monoclinic CaMg₅Se₆ (space group C2/m) by PBEsol => formation energy from the elements -1.38 eV/atom
trigonal TaPtS₃Se (space group P3m1) by rVV10 => formation energy from the elements -0.69 eV/atom
cubic Mn₃Ir (space group Pm-3m) by GAM => formation energy from the elements -0.11 eV/atom
tetragonal Zr₄AuAg (space group P4/mmm) by optB86b-vdW (remark: doubtful: it includes the strain energy of another functional's geometry) => formation energy from the elements -0.28 eV/atom
Cd3ZnTe4 (space group P3m1) by PBEsol => formation energy from the elements -0.37 eV/atom
trigonal Sc₂ZrN₃ (space group P-3m1) by PET-OMat-S (machine-learned potential) => formation energy from the elements -1.96 eV/atom
trigonal Mn₂CoPt₉ (space group P-3m1) by LDA (remark: not the ground state; doubtful: it includes the strain energy of another functional's geometry) => formation energy from the elements -0.14 eV/atom
rhombohedral Ta₂CTe₂ (space group R-3m) by LDA => formation energy from the elements -0.53 eV/atom